Simulation summary

monoclinic HfO$_{2}$, Cr on the Hf site, charge -1, 3 unpaired electrons, no free-carrier scattering, 1e20 defects/cm³, averaged over directions
functional: PBEsol (partly with r2SCAN force constants) + T-matrix and Boltzmann transport
remark: the same calculation in r2SCAN missed its lab check on dopants that give free carriers; the defect's scattering is probably a little low; leaves out scattering by the defect's spin or reorientation; the host's anharmonic force constants fit less well than usual
κ$_{lat}$ at 300 K with the defect modeled as a pure force-constant perturbation: 11.8 W/(m·K)

β-Ga$_{2}$O$_{3}$, Si interstitial, charge +4, no free-carrier scattering, 1e20 defects/cm³, averaged over directions
functional: HSE06 (partly with r2SCAN force constants) + T-matrix and Boltzmann transport
remark: the same calculation in r2SCAN missed its lab check on dopants that give free carriers; the defect's scattering is probably a little low; rough, as a distortion around the defect is nearly unstable
phonon thermal conductivity at 300 K with mean free paths limited to 20 nm by boundary scattering: 3.85 W/(m·K)
phonon thermal conductivity at 300 K with mean free paths limited to 100 nm by boundary scattering: 5.14 W/(m·K)
phonon thermal conductivity at 300 K with mean free paths limited to 1000 nm by boundary scattering: 6.76 W/(m·K)

BN [F-43m, cubic], Al interstitial, charge +1, no free-carrier scattering, 1e20 defects/cm³
functional: HSE06 (partly with r2SCAN force constants) + T-matrix and Boltzmann transport
remark: the same calculation in r2SCAN missed its lab check on dopants that give free carriers; the defect's scattering is probably a little low; from a small supercell, whose images affect the defect strongly
phonon thermal conductivity at 300 K including only the defect's force-constant perturbation and not its mass: 260 W/(m·K)

ZnO, K on the Zn site, charge -1, no free-carrier scattering, 1e20 defects/cm³
functional: PBEsol (partly with r2SCAN force constants) + T-matrix and Boltzmann transport
remark: the same calculation in r2SCAN missed its lab check on dopants that give free carriers; the defect's scattering is probably a little low
in-plane (⊥ c) lattice thermal conductivity at 300 K: 28.6 W/(m·K)
phonon thermal conductivity parallel to the c-axis at T = 300 K: 31.9 W/(m·K)

bixbyite In$_{2}$O$_{3}$ [Ia-3, cubic], Pb on the In site, C2-symmetric In site, charge +1, no free-carrier scattering, 1e20 defects/cm³
functional: r2SCAN + T-matrix and Boltzmann transport
remark: this method missed its lab check on dopants that give free carriers; the defect's scattering is probably a little low
phonon thermal conductivity at 300 K with mean free paths limited to 20 nm by boundary scattering: 3.60 W/(m·K)
phonon thermal conductivity at 300 K with mean free paths limited to 100 nm by boundary scattering: 5.91 W/(m·K)
phonon thermal conductivity at 300 K with mean free paths limited to 1000 nm by boundary scattering: 9.85 W/(m·K)

4H-SiC, Al interstitial, 4H polytype, charge +1, no free-carrier scattering, 1e20 defects/cm³
functional: r2SCAN + T-matrix and Boltzmann transport
remark: this method missed its lab check on dopants that give free carriers; the defect's scattering is probably a little low
in-plane (⊥ c) lattice thermal conductivity at 300 K: 212 W/(m·K)
phonon thermal conductivity parallel to the c-axis at T = 300 K: 195 W/(m·K)

monoclinic ZrO2 [P21/c], As on O's site, threefold O site, charge +5, As relaxed off the site, like an interstitial beside a vacancy, no free-carrier scattering, 1e20 defects/cm³, averaged over directions
functional: r2SCAN + T-matrix and Boltzmann transport
remark: this method missed its lab check on dopants that give free carriers; the host's anharmonic force constants fit less well than usual
phonon thermal conductivity at 300 K with the defect's mass mismatch but unchanged force constants: 9.97 W/(m·K)

wurtzite AlN [P63mc], Ti on Al's site, charge -1, 2 unpaired electrons, no free-carrier scattering, 1e20 defects/cm³, averaged over directions
functional: r2SCAN + T-matrix and Boltzmann transport
remark: this method missed its lab check on dopants that give free carriers; the defect's scattering is probably a little low; leaves out scattering by the defect's spin or reorientation
κ$_{lat}$ at 300 K with the defect modeled as a pure force-constant perturbation: 184 W/(m·K)

ZnSe, Sb on the Zn site, charge +1, no free-carrier scattering
functional: HSE06 (partly with r2SCAN force constants) + T-matrix and Boltzmann transport
remark: the same calculation in r2SCAN missed its lab check on dopants that give free carriers; the defect's scattering is probably a little low; from a small supercell, whose images affect the defect strongly
300 K lattice thermal conductivity at a defect density of 1E17 cm-3: 17.5 W/(m·K)
lattice component of the thermal conductivity at 300 K with 1 × 10¹⁸ defects per cm³: 16.9 W/(m·K)
k$_{L}$ (300 K, defect conc. 1e19 cm⁻³): 14.5 W/(m·K)
lattice thermal conductivity at 300 K for a defect concentration of 1 × 10²⁰ cm⁻³: 8.98 W/(m·K)
κ$_{ph}$ (T = 300 K, n$_{def}$ = 1 × 10²¹ cm⁻³): 3.60 W/(m·K)

InN, N vacancy, charge +1, no free-carrier scattering, 1e20 defects/cm³
functional: PBEsol (partly with r2SCAN force constants) + T-matrix and Boltzmann transport
remark: the same calculation in r2SCAN missed its lab check on dopants that give free carriers; the defect's scattering is probably a little low; the host's gap nearly or wholly closes in this functional; a lower structure may have been missed; this charge state may not be the stable one
in-plane (⊥ c) lattice thermal conductivity at 300 K: 37.7 W/(m·K)
phonon thermal conductivity parallel to the c-axis at T = 300 K: 40.0 W/(m·K)

Ge, Pt interstitial, neutral
functional: PBEsol (partly with r2SCAN force constants) + T-matrix and Boltzmann transport
remark: the same calculation in r2SCAN missed its lab check; from a small supercell, whose images affect the defect strongly; the host's gap nearly or wholly closes in this functional; rough, as an atom is too loosely held to be harmonic; sensitive to a small gap between the defect's levels
300 K lattice thermal conductivity at a defect density of 1E17 cm-3: 49.6 W/(m·K)
lattice component of the thermal conductivity at 300 K with 1 × 10¹⁸ defects per cm³: 47.5 W/(m·K)
k$_{L}$ (300 K, defect conc. 1e19 cm⁻³): 39.4 W/(m·K)
lattice thermal conductivity at 300 K for a defect concentration of 1 × 10²⁰ cm⁻³: 22.3 W/(m·K)
κ$_{ph}$ (T = 300 K, n$_{def}$ = 1 × 10²¹ cm⁻³): 8.19 W/(m·K)

alpha-Al2O3 [R-3c], interstitial F, charge +1, no free-carrier scattering, averaged over directions
functional: r2SCAN + T-matrix and Boltzmann transport
remark: this method missed its lab check on dopants that give free carriers; the defect's scattering is probably a little low; may not be converged in the phonon mesh
300 K lattice thermal conductivity at a defect density of 1E17 cm-3: 39.5 W/(m·K)
lattice component of the thermal conductivity at 300 K with 1 × 10¹⁸ defects per cm³: 39.4 W/(m·K)
k$_{L}$ (300 K, defect conc. 1e19 cm⁻³): 38.0 W/(m·K)
lattice thermal conductivity at 300 K for a defect concentration of 1 × 10²⁰ cm⁻³: 29.7 W/(m·K)
κ$_{ph}$ (T = 300 K, n$_{def}$ = 1 × 10²¹ cm⁻³): 14.4 W/(m·K)

GaN, Pt on the Ga site, charge -1, 2 unpaired electrons, no free-carrier scattering, averaged over directions
functional: r2SCAN + T-matrix and Boltzmann transport
remark: this method missed its lab check on dopants that give free carriers; the defect's scattering is probably a little low; leaves out scattering by the defect's spin or reorientation; rough, as it's largely extrapolated to long waves
κ$_{ph}$ (T = 300 K, n$_{def}$ = 1 × 10²¹ cm⁻³): 16.9 W/(m·K)

ZnInGaO$_{4}$ [R3m, rhombohedral], Sr on the Ga site, ordered model, charge -1, no free-carrier scattering, 1e20 defects/cm³, averaged over directions
functional: HSE06 (partly with r2SCAN force constants) + T-matrix and Boltzmann transport
remark: the same calculation in r2SCAN missed its lab check on dopants that give free carriers; the defect's scattering is probably a little low; the real, disordered material conducts heat much less well
phonon thermal conductivity at 300 K with mean free paths limited to 20 nm by boundary scattering: 4.83 W/(m·K)
phonon thermal conductivity at 300 K with mean free paths limited to 100 nm by boundary scattering: 7.92 W/(m·K)
phonon thermal conductivity at 300 K with mean free paths limited to 1000 nm by boundary scattering: 13.0 W/(m·K)

GaAs, Ta interstitial, charge +2, 3 unpaired electrons, no free-carrier scattering, 1e20 defects/cm³
functional: PBEsol (partly with r2SCAN force constants) + T-matrix and Boltzmann transport
remark: the same calculation in r2SCAN missed its lab check on dopants that give free carriers; the defect's scattering is probably a little low; leaves out scattering by the defect's spin or reorientation
phonon thermal conductivity at 300 K including only the defect's force-constant perturbation and not its mass: 22.8 W/(m·K)

rutile SnO$_{2}$, Se on the O site, neutral, Se relaxed off the site, 1e20 defects/cm³, averaged over directions
functional: HSE06 (partly with r2SCAN force constants) + T-matrix and Boltzmann transport
remark: the same calculation in r2SCAN missed its lab check
phonon thermal conductivity at 300 K with mean free paths limited to 20 nm by boundary scattering: 9.91 W/(m·K)
phonon thermal conductivity at 300 K with mean free paths limited to 100 nm by boundary scattering: 16.8 W/(m·K)
phonon thermal conductivity at 300 K with mean free paths limited to 1000 nm by boundary scattering: 25.2 W/(m·K)

ZnTe [F-43m], As on Te's site, charge -1, no free-carrier scattering
functional: PBEsol (partly with r2SCAN force constants) + T-matrix and Boltzmann transport
remark: the same calculation in r2SCAN missed its lab check on dopants that give free carriers; the defect's scattering is probably a little low
300 K lattice thermal conductivity at a defect density of 1E17 cm-3: 21.6 W/(m·K)
lattice component of the thermal conductivity at 300 K with 1 × 10¹⁸ defects per cm³: 21.6 W/(m·K)
k$_{L}$ (300 K, defect conc. 1e19 cm⁻³): 21.3 W/(m·K)
lattice thermal conductivity at 300 K for a defect concentration of 1 × 10²⁰ cm⁻³: 19.4 W/(m·K)
κ$_{ph}$ (T = 300 K, n$_{def}$ = 1 × 10²¹ cm⁻³): 11.3 W/(m·K)

AlSb [F-43m], W on Al's site, charge +1, 2 unpaired electrons, no free-carrier scattering
functional: r2SCAN + T-matrix and Boltzmann transport
remark: this method missed its lab check on dopants that give free carriers; the defect's scattering is probably a little low; leaves out scattering by the defect's spin or reorientation
300 K lattice thermal conductivity at a defect density of 1E17 cm-3: 62.6 W/(m·K)
lattice component of the thermal conductivity at 300 K with 1 × 10¹⁸ defects per cm³: 60.7 W/(m·K)
k$_{L}$ (300 K, defect conc. 1e19 cm⁻³): 48.5 W/(m·K)
lattice thermal conductivity at 300 K for a defect concentration of 1 × 10²⁰ cm⁻³: 22.5 W/(m·K)
κ$_{ph}$ (T = 300 K, n$_{def}$ = 1 × 10²¹ cm⁻³): 7.24 W/(m·K)

zinc-blende BP, La on the B site, charge +1, 1 unpaired electron, La relaxed off the site, no free-carrier scattering
functional: PBEsol (partly with r2SCAN force constants) + T-matrix and Boltzmann transport
remark: the same calculation in r2SCAN missed its lab check on dopants that give free carriers; leaves out scattering by the defect's spin or reorientation; rough, as it's largely extrapolated to long waves; rough, as its electronic state depends on the k-points; sensitive to a small gap between the defect's levels
κ$_{ph}$ (T = 300 K, n$_{def}$ = 1 × 10²¹ cm⁻³): 22.0 W/(m·K)

zinc-blende InAs [F-43m], H on As's site, neutral, H relaxed off the site, like an interstitial beside a vacancy, 1e20 defects/cm³
functional: HSE06 (partly with r2SCAN force constants) + T-matrix and Boltzmann transport
remark: the same calculation in r2SCAN missed its lab check; from a small supercell, whose images affect the defect strongly
phonon thermal conductivity at 300 K with the defect's mass mismatch but unchanged force constants: 23.6 W/(m·K)
κ$_{lat}$ at 300 K with the defect modeled as a pure force-constant perturbation: 9.75 W/(m·K)

AlAs, Ta on the Al site, charge +2, no free-carrier scattering, 1e20 defects/cm³
functional: HSE06 (partly with r2SCAN force constants) + T-matrix and Boltzmann transport
remark: the same calculation in r2SCAN missed its lab check on dopants that give free carriers; from a small supercell, whose images affect the defect strongly
phonon thermal conductivity at 300 K with the defect's mass mismatch but unchanged force constants: 32.8 W/(m·K)

cubic diamond (C), Ir at a substitutional site, charge -1, no free-carrier scattering
functional: r2SCAN + T-matrix and Boltzmann transport
remark: this method missed its lab check on dopants that give free carriers; rough, as it's largely extrapolated to long waves
κ$_{ph}$ (T = 300 K, n$_{def}$ = 1 × 10²¹ cm⁻³): 68.5 W/(m·K)

InP, Na interstitial, charge +1, no free-carrier scattering
functional: HSE06 (partly with r2SCAN force constants) + T-matrix and Boltzmann transport
remark: the same calculation in r2SCAN missed its lab check on dopants that give free carriers; the defect's scattering is probably a little low
300 K lattice thermal conductivity at a defect density of 1E17 cm-3: 71.6 W/(m·K)
lattice component of the thermal conductivity at 300 K with 1 × 10¹⁸ defects per cm³: 70.7 W/(m·K)
k$_{L}$ (300 K, defect conc. 1e19 cm⁻³): 63.4 W/(m·K)
lattice thermal conductivity at 300 K for a defect concentration of 1 × 10²⁰ cm⁻³: 38.4 W/(m·K)
κ$_{ph}$ (T = 300 K, n$_{def}$ = 1 × 10²¹ cm⁻³): 17.1 W/(m·K)